First-principles data

m-HfO2, Sn_Hf, charge -1, spin 1/2, about C1 symmetry, nucleus: O with 3 Hf at 2.11 to 2.20 Å and 1 Sn at 2.37 Å, 2.37 Å from the atom with the most spin by DD-PBE0 on HSE06 geometries (remark: this charge is never the stable one) -> ¹⁷O isotropic hyperfine coupling constant -50.6 MHz, ¹⁷O axial hyperfine parameter b with A∥ = a + 2b -7.57 MHz, nuclear quadrupole coupling constant of ¹⁷O -0.72 MHz, spin density integrated over the atom's Voronoi cell 0.063 electrons